Calculated properties

| Formula | Space group | Case | Functional | Remark | Result |
|---|---|---|---|---|---|
| Bi<sub>2</sub>PoSe<sub>2</sub> | R3m | 2D sheet, layer count 3 | r2SCAN+D3(BJ) | - | nearest-neighbor distance averaged over all atoms 3.005 angstrom; thickness d from the bottommost to the topmost atom 27.14 angstrom; mean layer spacing 10.00 angstrom |
| CsSnSb | P6<sub>3</sub>mc | (11-20) slab, t<sub>film</sub> = 6.7 Å | HSE | - | nearest-neighbor distance averaged over all atoms 3.104 angstrom; slab thickness between the outermost nuclei 6.161 angstrom; closest atom–atom distance 2.724 angstrom |
| La<sub>5</sub>NS<sub>4</sub> | I4/mmm | (100) slab, t<sub>film</sub> = 8.1 Å | r²SCAN | - | nearest-neighbor distance averaged over all atoms 2.701 angstrom; slab thickness between the outermost nuclei 6.616 angstrom; closest atom–atom distance 2.228 angstrom |
| LaCuS<sub>2</sub> | P3m1 | (11-20) slab, t<sub>film</sub> = 8.1 Å | r²SCAN | - | nearest-neighbor distance averaged over all atoms 2.403 angstrom; slab thickness between the outermost nuclei 6.436 angstrom; closest atom–atom distance 2.243 angstrom |
| silver antimony sulfide | P2/c | (001) slab, t<sub>film</sub> = 10.8 Å | HSE | - | nearest-neighbor distance averaged over all atoms 2.460 angstrom; slab thickness between the outermost nuclei 9.319 angstrom; closest atom–atom distance 2.385 angstrom |
| V3Ru4Ni | I4/mmm | (100) surface, 8.4 Å film | r²SCAN | - | nearest-neighbor distance averaged over all atoms 2.458 angstrom; slab thickness between the outermost nuclei 6.575 angstrom; closest atom–atom distance 2.373 angstrom |
| USiS | P4/nmm | (100) slab, t<sub>film</sub> = 9.3 Å | GGA-PBEsol | - | nearest-neighbor distance averaged over all atoms 2.594 angstrom; slab thickness between the outermost nuclei 7.597 angstrom; closest atom–atom distance 2.478 angstrom |
| WPtNi | I4mm | (110) surface, 3.8 Å film | r²SCAN | - | nearest-neighbor distance averaged over all atoms 2.473 angstrom; slab thickness between the outermost nuclei 2.006 angstrom; closest atom–atom distance 2.425 angstrom |
| Fe<sub>2</sub>CoNi<sub>4</sub> | I4/mmm | (110) slab, t<sub>film</sub> = 5.2 Å | r²SCAN | - | nearest-neighbor distance averaged over all atoms 2.431 angstrom; slab thickness between the outermost nuclei 3.698 angstrom; closest atom–atom distance 2.414 angstrom |
| NiTi<sub>2</sub>O<sub>5</sub> | Cmcm | (001) slab, t<sub>film</sub> = 14.8 Å | HSE | - | nearest-neighbor distance averaged over all atoms 1.847 angstrom; slab thickness between the outermost nuclei 13.83 angstrom; closest atom–atom distance 1.659 angstrom |
| RuPtNi<sub>2</sub>Al<sub>2</sub> | - | (110)-oriented film, around 8 angstroms thick, outermost aluminum swapped out for germanium | GGA-PBEsol | - | nearest-neighbor distance averaged over all atoms 2.460 angstrom; thickness d from the bottommost to the topmost atom 6.396 angstrom; substituent–host NN distance in the slab 2.367 angstrom |
| MoPt<sub>5</sub> | P-62m | (10-10) slab, t<sub>film</sub> = 12.4 Å | r²SCAN | - | nearest-neighbor distance averaged over all atoms 2.704 angstrom; slab thickness between the outermost nuclei 10.96 angstrom; closest atom–atom distance 2.635 angstrom |
| La<sub>3</sub>Co | Pnma | (001) slab, t<sub>film</sub> = 9.7 Å | r²SCAN | - | nearest-neighbor distance averaged over all atoms 2.545 angstrom; slab thickness between the outermost nuclei 9.103 angstrom; closest atom–atom distance 2.181 angstrom |
| LaIrZn | P-6m2 | (11-20) slab, t<sub>film</sub> = 8.6 Å | r²SCAN | - | nearest-neighbor distance averaged over all atoms 2.632 angstrom; slab thickness between the outermost nuclei 7.107 angstrom; closest atom–atom distance 2.467 angstrom |
| BaVRuO<sub>6</sub> | P312 | (11-20) slab, t<sub>film</sub> = 5.1 Å | HSE | not the ground state | nearest-neighbor distance averaged over all atoms 1.833 angstrom; slab thickness between the outermost nuclei 4.581 angstrom; closest atom–atom distance 1.604 angstrom |
| LiVF6 | C2/m | (100) surface, 11.3 Å film | HSE | - | nearest-neighbor distance averaged over all atoms 1.787 angstrom; slab thickness between the outermost nuclei 11.27 angstrom; closest atom–atom distance 1.720 angstrom |
| ordered Cd<sub>0.6</sub>Hg<sub>0.4</sub>S<sub>0.6</sub>Se<sub>0.4</sub> | C2 | (100) slab, t<sub>film</sub> = 14.1 Å | HSE | - | nearest-neighbor distance averaged over all atoms 2.481 angstrom; slab thickness between the outermost nuclei 13.83 angstrom; closest atom–atom distance 2.298 angstrom |
| La<sub>3</sub>IrNi<sub>2</sub>Zn<sub>3</sub> | P-62m | (10-10) slab, t<sub>film</sub> = 6.2 Å | r²SCAN | - | nearest-neighbor distance averaged over all atoms 2.662 angstrom; slab thickness between the outermost nuclei 4.915 angstrom; closest atom–atom distance 2.556 angstrom |
| B2 ScCo | - | (110) slab, t<sub>film</sub> = 6.5 Å | r²SCAN | - | nearest-neighbor distance averaged over all atoms 2.656 angstrom; slab thickness between the outermost nuclei 4.362 angstrom; closest atom–atom distance 2.625 angstrom |
| Ni2AuInSb | P3m1 | (11-20) surface, 8.5 Å film | r²SCAN | - | nearest-neighbor distance averaged over all atoms 2.573 angstrom; slab thickness between the outermost nuclei 6.697 angstrom; closest atom–atom distance 2.462 angstrom |
| BaPtPdAl<sub>2</sub> | Cmme | (110) slab, t<sub>film</sub> = 4.5 Å | r²SCAN | - | nearest-neighbor distance averaged over all atoms 2.585 angstrom; slab thickness between the outermost nuclei 3.552 angstrom; closest atom–atom distance 2.438 angstrom |
| ordered Sc<sub>0.2</sub>In<sub>0.6</sub>Ga<sub>0.2</sub>N | Imm2 | (100) slab, t<sub>film</sub> = 6.9 Å | r²SCAN | - | nearest-neighbor distance averaged over all atoms 2.045 angstrom; slab thickness between the outermost nuclei 6.726 angstrom; closest atom–atom distance 1.902 angstrom |
| MgPt<sub>2</sub>Al | I4/mmm | (100) slab, t<sub>film</sub> = 6.1 Å | r²SCAN | - | nearest-neighbor distance averaged over all atoms 2.593 angstrom; slab thickness between the outermost nuclei 4.582 angstrom; closest atom–atom distance 2.520 angstrom |
| K<sub>2</sub>PtSb<sub>2</sub> | Cmcm | (100) slab, t<sub>film</sub> = 10.3 Å | r²SCAN | - | nearest-neighbor distance averaged over all atoms 2.918 angstrom; slab thickness between the outermost nuclei 9.695 angstrom; closest atom–atom distance 2.650 angstrom |